At the r²SCAN+rVV10 level, CeAm2P3 (Immm) shows a volume of 24 Å³/atom. At the r2SCAN level, LiLa2PtO6 (P21/c) shows a volume of 12 Å³/atom. According to r2SCAN, monoclinic NaGaNpO5 (C2/c) has a volume of 14 Å³/atom. According to r2SCAN, tetragonal Li2UPd5 (I4/mmm) has a volume of 15 Å³/atom. According to r2SCAN, orthorhombic La2U2S9 (Pmma) has a volume of 22 Å³/atom. According to r²SCAN+rVV10, tetragonal Sr2CuO2ICl (I4mm) has a volume of 20 Å³/atom. According to r²SCAN+rVV10, In2UCl4F2 (C2/m) has a volume of 25 Å³/atom. At the r²SCAN+U level, Sr3CaMnTi3O12 (Pma2) shows a volume of 12 Å³/atom. According to r2SCAN, cubic MgZrNiCu (F-43m) has a volume of 15 Å³/atom. At the r2SCAN level, monoclinic Na2Rh2NpS6 (C2/m) shows a volume of 21 Å³/atom. At the r2SCAN level, monoclinic Ti2PdZn8 (C2/m) shows a volume of 14 Å³/atom. According to r2SCAN, cubic BaPd3S4 (Pm-3n) has a volume of 20 Å³/atom.